| formula | space group | case | method | result |
|---|---|---|---|---|
| ordered Sn0.5SiGe1.5N4 | Pm | - | HSEsol | calculated bandgap 3.6 eV |
| ordered Al2As0.75P0.25Bi | R3m | - | GGA-PBE | atomic volume 28 A^3/atom |
| Ag2Y | I4/mmm | - | GGA-PBE | DOS within ~0.4 eV of E_F 0.393 states/eV per atom |
| PtCs2C2(11-20) surface | P-3m1 | 11.2 Å thick film | GGA-PBE | ionization potential 2.0 eV |